{"compound": "the reaction CH3CH2CH* → CH3CH2C* + H* on Mo/N-terminated β-Mo2N(001)", "method": "RPBE//rev-vdW-DF2", "ETS − EIS, with the adsorbed reactant as initial state [eV]": 0.05}
{"compound": "CH3NC(ads) → CH2NC(ads) + H(ads) on the Ru(0001) surface", "method": "r2SCAN+rVV10//rev-vdW-DF2", "remark": "the same calculation in rev-vdW-DF2 missed its lab check", "ETS − EIS, with the adsorbed reactant as initial state [eV]": 0.73}
{"compound": "the reaction SiClN(C(CH3)(NCH(CH3)2))(CH(CH3)2)* → iPr-amd* + SiCl* on Si-terminated CoSi2(111)", "system": "iPr-amd: N,N'-diisopropylacetamidinate", "method": "RPBE//rev-vdW-DF2", "ETS − EIS, with the adsorbed reactant as initial state [eV]": 1.45}
{"compound": "MoO2I_ads → MoOI_ads + O_ads on silicon-terminated Mo3Si(110)", "method": "optB88-vdW//rev-vdW-DF2", "remark": "the same calculation in rev-vdW-DF2 missed its lab check", "ETS − EIS, with the adsorbed reactant as initial state [eV]": 0.80}
{"compound": "the reaction Ti(CH3)Cl3* → TiCl3* + CH3* on N/Ti-terminated TiN(100)", "method": "rev-vdW-DF2", "remark": "this method missed its lab check", "ETS − EIS, with the adsorbed reactant as initial state [eV]": 1.51, "transition-state energy referenced to the vapour-phase reactant [eV]": -1.93}
{"compound": "the reaction AlH(dmap)* → AlH* + dmap* on Cu(111)", "system": "dmap: 1-dimethylamino-2-propoxide", "method": "r2SCAN+rVV10//rev-vdW-DF2", "remark": "the same calculation in rev-vdW-DF2 missed its lab check; the saddle has no imaginary mode on a rigid slab; DFT didn't follow the whole path", "ETS − EIS, with the adsorbed reactant as initial state [eV]": 1.68}
{"compound": "carbon-depositing step COH* → OH* + C* on the (0001) face of cobalt", "method": "RPBE//rev-vdW-DF2", "ETS − EIS, with the adsorbed reactant as initial state [eV]": 1.68}
{"compound": "the reaction SiHN(C(CH3)(NCH3))(CH3)* → Me-amd* + SiH* on Rh(111)", "system": "Me-amd: N,N'-dimethylacetamidinate", "method": "r2SCAN+rVV10//rev-vdW-DF2", "remark": "the same calculation in rev-vdW-DF2 missed its lab check; the slab's lower magnetic state isn't used", "ETS − EIS, with the adsorbed reactant as initial state [eV]": 0.27}
{"compound": "the reaction Al(Me-amd)(CH3)* → Al(CH3)* + Me-amd* on Al/Rh-terminated RhAl(110)", "system": "Me-amd: N,N'-dimethylacetamidinate", "method": "r2SCAN+rVV10//rev-vdW-DF2", "remark": "the same calculation in rev-vdW-DF2 missed its lab check", "ETS − EIS, with the adsorbed reactant as initial state [eV]": 0.29}
{"compound": "the reaction CCO* → C2* + O* on W(110)", "method": "r2SCAN+rVV10//rev-vdW-DF2", "remark": "the same calculation in rev-vdW-DF2 missed its lab check", "ETS − EIS, with the adsorbed reactant as initial state [eV]": 0.64}
{"compound": "the reaction H2O* → OH* + H* on Mo(110) precovered with 10.7 O per nm²", "system": "1.12 nm² cell", "method": "RPBE//rev-vdW-DF2", "remark": "the layer rearranges into a lower form than its reference; the layer has a lower arrangement that the search missed; counts from the reactant's rearranged layer", "ETS − EIS, with the adsorbed reactant as initial state [eV]": 0.85, "reverse activation barrier from the separately adsorbed products [eV]": 1.64}
{"compound": "reaction Mo((CH3)3CN)2(N(CH3)2)* → Mo((CH3)3CN)(N(CH3)2)* + (CH3)3CN* on Si-terminated hexagonal MoSi2(10-11)", "method": "rev-vdW-DF2", "remark": "this method missed its lab check", "ETS − EIS, with the adsorbed reactant as initial state [eV]": 0.70}